{"formula": "NbAu2", "sg": "Cmcm, #63", "case": "platinum substitutional on gold, 1-in-24 replacement", "xc": "r2SCAN+SOC", "electronic density of states near the Fermi level (within about 0.4 eV) [states/eV per atom]": 0.537}
{"formula": "WAlN2", "sg": "P3m1, #156", "case": "neutral nitrogen interstitial, supercell size: 32 atoms", "xc": "MS-PBEl", "electronic density of states near the Fermi level (within about 0.4 eV) [states/eV per atom]": 0.198}
{"formula": "Mg7Sb", "sg": "P-6m2", "case": "Cd substituting for Mg (site 2 of 3), 1 in 42", "xc": "optB88-vdW", "electronic density of states near the Fermi level (within about 0.4 eV) [states/eV per atom]": 0.375}
{"formula": "Pd4Ge", "sg": "Cmmm, #65", "xc": "r2SCAN meta-GGA", "electronic density of states near the Fermi level (within about 0.4 eV) [states/eV per atom]": 0.437}
{"formula": "Zr4AuC2As", "sg": "P-6m2, #187", "case": "tantalum substitutional on zirconium (site 2 of 2), 1-in-16 replacement", "xc": "SCAN+rVV10", "electronic density of states near the Fermi level (within about 0.4 eV) [states/eV per atom]": 0.491}
{"formula": "Rh2CoAl4", "sg": "P4/mmm", "case": "neutral Al-on-Co antisite, 28-atom cell", "xc": "r2SCAN meta-GGA", "electronic density of states near the Fermi level (within about 0.4 eV) [states/eV per atom]": 0.315, "spin polarization near the Fermi level [%]": 12.20, "total spin magnetic moment of the cell [μB]": 1.738, "largest local spin magnetic moment μ_spin [μB]": 1.049}
{"formula": "ordered Sn0.125Ge0.875", "sg": "Pm, #6", "case": "phosphorus substitutional on germanium (site 14 of 14), 7.14% P doping", "xc": "r2SCAN meta-GGA", "electronic density of states near the Fermi level (within about 0.4 eV) [states/eV per atom]": 0.180}
{"formula": "Sc6S5", "sg": "C2/m, #12", "case": "neutral scandium vacancy defect (site 2 of 2), supercell size: 33 atoms", "xc": "DFT-LDA", "electronic density of states near the Fermi level (within about 0.4 eV) [states/eV per atom]": 0.490}
{"formula": "Y8CN3", "sg": "R-3m, #166", "case": "neutral carbon vacancy defect, supercell size: 48 atoms", "xc": "HSE06 hybrid DFT", "electronic density of states near the Fermi level (within about 0.4 eV) [states/eV per atom]": 0.567}
{"formula": "Ti5Co2", "sg": "C2/c, #15", "case": "neutral cobalt antisite on the titanium site (13-fold site), supercell size: 28 atoms", "xc": "DFT (PBEsol)", "remark": "doubtful: it relaxed to a cell whose proportions differ from the given one's by over 8%", "electronic density of states near the Fermi level (within about 0.4 eV) [states/eV per atom]": 1.054}
{"formula": "Mg3Pb3Cu4In4", "sg": "C2/m, #12", "xc": "BEEF-vdW", "electronic density of states near the Fermi level (within about 0.4 eV) [states/eV per atom]": 0.343}
{"formula": "Ti5Ru4Zn", "sg": "P4/mmm, #123", "case": "neutral titanium vacancy defect (site 1 of 3), supercell size: 40 atoms", "xc": "HSE06 hybrid DFT", "electronic density of states near the Fermi level (within about 0.4 eV) [states/eV per atom]": 0.297}
{"formula": "CuO", "sg": "P42/mmc", "case": "Si substituting for O, 1 in 16", "xc": "r2SCAN meta-GGA", "electronic density of states near the Fermi level (within about 0.4 eV) [states/eV per atom]": 0.508}
{"formula": "NbRh7", "sg": "Fm-3m, #225", "xc": "DFT (PBEsol)", "electronic density of states near the Fermi level (within about 0.4 eV) [states/eV per atom]": 1.036}
{"formula": "Sc4FeCo3", "sg": "I4/mmm", "case": "Ga substituting for Co (site 1 of 2), 1 in 12", "xc": "DFT (PBEsol)", "electronic density of states near the Fermi level (within about 0.4 eV) [states/eV per atom]": 0.722}
{"formula": "skutterudite BaPt4Ge12", "case": "aluminum substitutional on germanium, 8.33% Al doping", "xc": "r2SCAN meta-GGA", "electronic density of states near the Fermi level (within about 0.4 eV) [states/eV per atom]": 0.433}
{"formula": "Ca3Pd2As4", "sg": "C2/m, #12", "case": "neutral arsenic vacancy defect (next to 2 As and 1 Pd), supercell size: 36 atoms", "xc": "mTASK", "electronic density of states near the Fermi level (within about 0.4 eV) [states/eV per atom]": 0.278}
{"formula": "Hf3CN2", "sg": "P4/mmm", "case": "neutral N vacancy (site 2 of 3), 48-atom cell", "xc": "SG4", "electronic density of states near the Fermi level (within about 0.4 eV) [states/eV per atom]": 0.253}
{"formula": "Y2VIr3", "sg": "R-3m, #166", "case": "neutral yttrium antisite on the vanadium site, supercell size: 24 atoms", "xc": "r2SCAN+SOC", "electronic density of states near the Fermi level (within about 0.4 eV) [states/eV per atom]": 0.535}
{"formula": "ordered Sn0.5Si3.5C", "sg": "Cm, #8", "case": "neutral carbon vacancy defect (next to 2 Si), supercell size: 30 atoms", "xc": "r2SCAN meta-GGA", "electronic density of states near the Fermi level (within about 0.4 eV) [states/eV per atom]": 0.191}
{"formula": "Hf2Cr3Si", "sg": "P63/mmc, #194", "case": "niobium substitutional on hafnium, 1-in-12 replacement", "xc": "optB88-vdW", "electronic density of states near the Fermi level (within about 0.4 eV) [states/eV per atom]": 0.872}
{"formula": "Sr3NbAl2O9", "sg": "P-3m1, #164", "xc": "HSE06 hybrid DFT", "electronic density of states near the Fermi level (within about 0.4 eV) [states/eV per atom]": 0.291}
{"formula": "BaPdZnSb2", "sg": "Cmme, #67", "case": "phosphorus substitutional on antimony (4-fold site), 1-in-12 replacement", "xc": "r2SCAN meta-GGA", "electronic density of states near the Fermi level (within about 0.4 eV) [states/eV per atom]": 0.278}
{"formula": "La3TiSb5", "sg": "P63/mcm, #193", "case": "arsenic substitutional on antimony (8-fold site), 1-in-20 replacement", "xc": "optPBE-vdW", "electronic density of states near the Fermi level (within about 0.4 eV) [states/eV per atom]": 0.393}
{"formula": "Sc5Si2Bi", "sg": "Fmmm, #69", "case": "neutral scandium antisite on the bismuth site, supercell size: 32 atoms", "xc": "DFT (PBEsol)", "electronic density of states near the Fermi level (within about 0.4 eV) [states/eV per atom]": 1.222}
{"formula": "ordered TiP0.5Sb0.5", "sg": "P63/mmc, #194", "xc": "PBEsol+SOC", "electronic density of states near the Fermi level (within about 0.4 eV) [states/eV per atom]": 0.466}
{"formula": "SrPt3Al2", "sg": "P6/mmm, #191", "case": "silicon substitutional on aluminum, 25% Si doping", "xc": "DFT (PBEsol)", "remark": "doubtful", "electronic density of states near the Fermi level (within about 0.4 eV) [states/eV per atom]": 0.312}
{"formula": "Mg3CuZn2CdSi2", "sg": "Amm2, #38", "xc": "r2SCAN meta-GGA", "electronic density of states near the Fermi level (within about 0.4 eV) [states/eV per atom]": 0.296}
{"formula": "ordered Hf0.75Zr0.25CoNiIn", "sg": "P-43m, #215", "xc": "r2SCAN meta-GGA", "electronic density of states near the Fermi level (within about 0.4 eV) [states/eV per atom]": 0.290, "spin polarization near the Fermi level [%]": 31.78, "largest local spin magnetic moment μ_spin [μB]": 1.575, "formation energy referenced to the F-43m phases of HfCoNiIn and ZrCoNiIn [meV/atom]": 0.134}
{"formula": "SrAgO2", "sg": "P4/mmm, #123", "case": "neutral oxygen vacancy defect, supercell size: 32 atoms", "xc": "r2SCAN meta-GGA", "electronic density of states near the Fermi level (within about 0.4 eV) [states/eV per atom]": 0.151}
{"formula": "ScBiRu2O6", "sg": "R3, #146", "xc": "DFT (PBEsol)", "remark": "doubtful: it relaxed to a cell whose proportions differ from the given one's by over 8%", "electronic density of states near the Fermi level (within about 0.4 eV) [states/eV per atom]": 0.656}
{"formula": "Y3Au2Al", "sg": "P4/mmm", "xc": "DFT (PBEsol)", "electronic density of states near the Fermi level (within about 0.4 eV) [states/eV per atom]": 0.637}